crystal & case & functional & remark & ¹⁷O NMR quadrupolar coupling parameter C_Q [MHz] \\
\hline
a-InGaZnO4 model prepared by cooling at 270 K/ps & O atom (bonded to 1 In, 2 Ga and 1 Zn at 1.90 to 2.47 Å), defect-free, melt-quenched sample 1 & r²SCAN with semicore states & such values missed their lab check; a learned potential made the glass & 2.63 \\